According to mBJ, CaBi2HfO6 (space group R3) has a CBM effective mass of 0.86 m0.
At the SG4 level, KNbSe₂ (space group P6₃/mmc) shows a Voigt–Reuss–Hill shear modulus of 41.25 GPa, a VRH Young's modulus of 101.9 GPa, a c11 of 118.9 GPa, a c12 of 39.44 GPa and a c13 of 31.91 GPa.
According to TM, PtNO2F6 (space group Cmmm) has a net magnetic moment μ of 0.10 μ_B/atom.
At the TASK level, MgNi₆Ga (space group P4/mmm) (in the MgPt₆Ga lattice) shows a net magnetic moment μ of 0.31 μ_B/atom.
At the DFT (PBEsol) level, PuIr₃B₂ (space group P6/mmm) ((0001) in-plane biaxial strain of +2.4%, no out-of-plane cell relaxation) shows an average nearest-neighbor distance of 2.317 Å, a shortest center-to-vertex distance in the B coordination polyhedron of 2.202 Å and a longest B bond length in the first coordination shell of 2.202 Å.
At the SCAN+rVV10 level, RhCo₃P (space group Pm3̄m) shows a net magnetic moment μ of 1.15 μ_B/atom.
At the MS-PBEl level, TaAg2Al5 (space group I4/mmm) shows a ΔH_f of -0.16 eV/atom.
According to vdW-DF3-opt2, Pb₂Se₃ (space group R3̄c) has a DOS near E_F (about ±0.2 eV) of 0.905 states/eV per atom.